Computed values

With r²SCAN, we obtain for TaCoSi (Pnma) a bulk modulus K of 253 GPa.
With r²SCAN, we obtain for MgV2O6 (P-31m) a bulk modulus K of 149 GPa.
With r²SCAN, we obtain for Pd4Hg2SbTe2 (P6_3/mmc) a bulk modulus K of 96 GPa.
With r²SCAN, we obtain for Zr19N20 (R3m) a bulk modulus K of 247 GPa.